At the DFT-r2SCAN level, a Ga atom (bonded to 5 O; 3.82 Å from the defect) at interstitial H (charge +1; as a hydroxyl; nearest metals Zn at 2.3 Å, In at 2.7 Å, In at 2.7 Å, In at 2.8 Å and Zn at 3.0 Å) in amorphous InGaZnO4 generated with a cooling rate of 3 K/ps (remark: not checked against measurements; a learned potential made the glass; without the cell's charged background, about 0.2 eV higher per unit of positive charge; with the core hole its sign may differ) shows an initial-state Ga 1s binding-energy shift (relative to its element's mean in the defect-free film) of 0.39 eV and an initial-state Ga 1s binding-energy shift (relative to the same atom without the defect) of -0.01 eV.